Calculated properties

| compound | space group | case | theory | remark | result |
|---|---|---|---|---|---|
| Ag2BeSnSe4 | I-4 | - | r2SCAN+rVV10 | - | shear modulus 16 GPa; Young modulus 43 GPa |
| zinc titanium tin fluoride (ZnTi8Sn7F48) | #225 | - | PBE0 | - | volume 18.9 Å3/atom |
| Na12Co4C4O28P3Se | #1 | - | r2SCAN+U | - | heat of formation -1.97 eV atom⁻¹ |
| D019 Fe3Ge (10-10) surface | - | - | r²SCAN | - | surface energy 1.47 J/m2 |
| scandium indium sulfide (Sc2InS4) | #227 | (310) surface plane | r²SCAN | - | surface energy 0.47 J/m2 |
| vanadium iridium germanide (V6IrGe) | #200 | - | r²SCAN | - | shear modulus 108 GPa; Young modulus 280 GPa |
| Ruddlesden–Popper Ti3Sr4O10 | - | Al substituting for Ti | the study of a defect (r2SCAN, against HSE06's band edges, with one trapped carrier's self-interaction removed) | - | mid-gap defect formation energy in the most favourable chemical-potential limit -0.21 eV |
| K3Ta(O2)4 | I-42m | - | G0W0 with the Bethe-Salpeter equation (from r2SCAN) | estimated for the indirect exciton, with the direct one at 4.46 eV | calculated optical energy gap from BSE on top of G0W0 4.30 eV |